vdW-DF3-opt2 predicts that a (110) film of ZrRhCuIn (about 9 Å thick) has a DOS within ~0.2 eV of E_F of 0.718 states/eV per atom.

DFT (r2SCAN) predicts that a 2D sheet of SnTiNb2S8 (Cm, no. 8) (layer count 1) has a DOS within ~0.2 eV of E_F of 0.390 states/eV per atom.

DFT (r2SCAN) gives Ti2Mo6Al (C2/m, no. 12) a DOS within ~0.2 eV of E_F of 0.749 states/eV per atom.

HSE12 predicts that the (100) surface plane of Hf2Co2Zn (Immm, no. 71) (8.0 Å thick) has a DOS within ~0.2 eV of E_F of 0.454 states/eV per atom.

hybrid DFT (HSE06) gives the (10-11) surface plane of vanadium (V) (Im-3m, no. 229) (10.2 Å thick) a DOS within ~0.2 eV of E_F of 1.069 states/eV per atom.

DFT (r2SCAN) predicts that the (001) surface of Rh2Pt5 (C2/m) (12.2 Å film) has a DOS within ~0.2 eV of E_F of 1.769 states/eV per atom.

DFT (PBEsol) predicts that a (110) thin film of ZrPtZnIn (roughly 9 angstroms thick) (remark: doubtful) has a DOS within ~0.2 eV of E_F of 0.326 states/eV per atom.

HISS gives the (100) surface plane of orthorhombic SrCuO2 (5.4 Å thick) a DOS within ~0.2 eV of E_F of 0.278 states/eV per atom.

optB88-vdW gives the (10-10) surface plane of Ca3IrIn3Ge2 (P-62m, no. 189) (12.6 Å thick) a DOS within ~0.2 eV of E_F of 0.613 states/eV per atom.

WC predicts that Ru2PtGa3 (Cmmm, no. 65) has a DOS within ~0.2 eV of E_F of 0.239 states/eV per atom.

DFT (r2SCAN) gives the (100) surface plane of C49 zirconium disilicide (7.3 Å thick) a DOS within ~0.2 eV of E_F of 0.674 states/eV per atom.

DFT (LDA) predicts that iron diantimonide (FeSb2) (Pnnm, no. 58) (remark: doubtful: the average over energy may be far from the value at the Fermi level itself, and can even change the other way) has a DOS within ~0.2 eV of E_F of 0.524 states/eV per atom.

hybrid DFT (HSE06) predicts that the (100) surface of Ta3WMo2 (Cmmm) (11.5 Å film) has a DOS within ~0.2 eV of E_F of 0.617 states/eV per atom.

r²SCAN+SOC gives the (001) surface plane of Ta4NbC4 (I4/m, no. 87) (8.9 Å thick) (remark: doubtful) a DOS within ~0.2 eV of E_F of 0.369 states/eV per atom.

r²SCAN+rVV10 gives the (100) surface plane of Sc2Co2Si (C2/c, no. 15) (12.7 Å thick) a DOS within ~0.2 eV of E_F of 0.879 states/eV per atom.

hybrid DFT (HSE06) predicts that the (100) surface of ScMo5 (Cmmm) (11.1 Å film) has a DOS within ~0.2 eV of E_F of 0.585 states/eV per atom.